crystal  space group  system  method  result
Pb4Bi4Se5Te5  Pm  +2.4% biaxial strain in the (001) plane  rev-vdW-DF2  elastic strain energy 6.964 meV atom⁻¹; avg. in-plane stress (+ = tension) 1.485 GPa
chalcopyrite ZnSiAs<sub>2</sub>  -  -3.6% (110) biaxial strain  PET-OMat-S+D3(BJ) (machine-learned potential)  elastic strain energy 26.63 meV atom⁻¹; avg. in-plane stress (+ = tension) -5.499 GPa
β-Ga<sub>2</sub>Se<sub>3</sub>  Cc  uniaxial strain ∥ [010]: +1%, transverse dimensions constant  SevenNet-0 (machine-learned potential)  elastic strain energy 0.339 meV atom⁻¹; uniaxial stress (tension positive) 0.410 GPa
ordered In<sub>0.25</sub>Ga<sub>0.75</sub>P<sub>0.5</sub>Sb<sub>0.5</sub>  Cmm2  uniaxial strain ∥ [100]: +3%, transverse dimensions constant  GGA-PBEsol  elastic strain energy 6.864 meV atom⁻¹; uniaxial stress (tension positive) 2.783 GPa
Ag1 Cr1 Li1 O4  I-4  uniaxial strain ∥ [001]: +3.6%, transverse dimensions constant  DFT-LDA  elastic strain energy 3.978 meV atom⁻¹; uniaxial stress (tension positive) 2.569 GPa
Na2 O1  Fd-3m  +2% (111) biaxial strain, out-of-plane dimension fixed  r²SCAN+D3(BJ)-ATM  elastic strain energy 3.479 meV atom⁻¹; avg. in-plane stress (+ = tension) 0.664 GPa
Cd6 S2 Se5 Zn1  R3m  -1.2% (0001) biaxial strain  Stillinger-Weber (force field)  elastic strain energy 2.998 meV atom⁻¹; avg. in-plane stress (+ = tension) -1.558 GPa
Cs1 H4 Pt1 Rb1  I-4m2  uniaxial strain ∥ [100]: +2%, transverse dimensions constant  PET-OMAD-S (machine-learned potential)  elastic strain energy 0.498 meV atom⁻¹; uniaxial stress (tension positive) 0.363 GPa